- Zn₄BeS₃Te₂ (112̄0) in No. 160, film thickness 7.9 Å: HSE12s VBM depth below vacuum 5.91 eV
- ZrHf₂Sc₃N₆ (010) in No. 12, film thickness 9.5 Å: GGA-PBEsol electron work function 2.82 eV
- ZnHgS₂, slab cut parallel to the (112̄0) plane, thickness ≈ 8 Å, indices referred to the ordered cell: GGA-PBEsol VBM depth below vacuum 5.87 eV
- GaRu₂La₅ in No. 69, substitutional Y impurity at the La site (site 1 of 3), 1 in every 20 substituted: MS-B86bl DOS near EF (about ±0.4 eV) 0.869 states/eV per atom
- BiSb3Se4Te2 in Cm, sheet, 2 layers: r²SCAN+D3(BJ) energy of cleavage 0.31 J/m^2
- Al₂TeSe₄ in No. 87, substitutional Cl impurity at the Se site, 1 in every 16 substituted: LDA total spin moment ms of the cell 1 Bohr magnetons, highest spin magnetic moment among all atomic sites 0.326 Bohr magnetons
- Ta2NbMo8 in C2/m, (001) surface, 6.8 Å film: GGA-PBEsol surface energy σ 3.57 J/m^2
- scheelite-type lutetium orthovanadate (101) in No. 88, film thickness 4.5 Å: WC conduction band minimum below the vacuum level 3.31 eV